First-principles data

Formula	Space group	System	Method	Magnetic moment per atom [Bohr magnetons per atom]
Co9NbTa2	R-3m, no. 166	(0001) surface, 12.3 Å film	HSEsol	0.7